DFT results

At the r2SCAN+rVV10 level, ZnEt2 adsorbed on bare α-MoO3(010) (coverage 0.77 per nm², intact) (remark: the program warned about an electronic state; the gap nearly closes, so it's sensitive to the cell and method; at best metastable, as a reacted form is lower in r2SCAN+rVV10) shows a shortest bond from adsorbate Zn to surface O of 2.07 Å, a largest change in Zn-C bond length on adsorption of 0.111 Å and a largest change in C-C bond length on adsorption of -0.036 Å.
At the optB88-vdW//rev-vdW-DF2 level, MoH in P63/mmc (remark: not checked against measurements) shows a harmonic enthalpy of formation at 298 K (from solid Mo and H2 gas at 1 bar) of 0.028 eV/atom.